Computed values

Crystal; System; Functional; Remark; Result
bare Ru(0001); "reaction AlMe3 → AlMe2* + Me* (AlMe3 = trimethylaluminium) at a full inhibitor layer of acetic acid (bound by AcOH → C2H3O2* + ½ H2; 7.6 per nm²), less one molecule per cell,, 1.57 nm² cell"; optB88-vdW//r²SCAN+rVV10; not checked against measurements; energy of the adsorbed products relative to the separated reactants -1.50 eV
amorphous HfO₂ surface with an OH density of 6.7 nm⁻²; "reaction O-[C4H12NSi]* + HfCp2Me2 → O-Hf(C5H5)2Me* + [C4H12NSi]Me (HfCp2Me2 = bis(cyclopentadienyl)dimethylhafnium) at a full inhibitor layer of bis(dimethylamino)dimethylsilane (bound by SiMe2(NMe2)2 + H* → SiC4H12N* + C2H7N; 1.7 per nm²), 1.19 nm² periodic slab model"; ωB97M-V//r²SCAN+rVV10; "not checked against measurements; one patch of a glass that a learned potential made"; "energy of the adsorbed products relative to the separated reactants -1.01 eV; ΔE, separated reactants → separated products 0.20 eV"
reaction Cu(Cp)* → Cu* + (Cp)* on Al-terminated θ-CuAl2(001); -; rev-vdW-DF2; "this method puts whole depositions too far uphill; the surface itself rearranges"; surface reaction energy ΔE, each adsorbate in its own cell 0.07 eV
decomposition of surface-bound CCCHCHCHO to surface-bound CCCHCCHO and hydrogen adatom on Cu(111); -; RPBE//rev-vdW-DF2; not checked against measurements; surface reaction energy ΔE, each adsorbate in its own cell 0.70 eV